Calculated properties

According to PBE+D3, Hg2STe (space group P-4m2, #115) (lattice fixed to that of Cd2STe) has a calculated band-gap energy of 0.00 eV. In the lab, MgO (Fm-3m) shows a band gap of 7.7 eV (approximate). According to HSE06@PBE, MgO (space group P42/mnm) has a calculated band-gap energy of 5.11 eV. At the mBJ level, Cd2TiSnO6 (space group R3) shows a calculated band-gap energy of 3.94 eV. According to r2SCAN meta-GGA, Zr2N2O (space group I4/mmm, #139) has a calculated band-gap energy of 2.04 eV.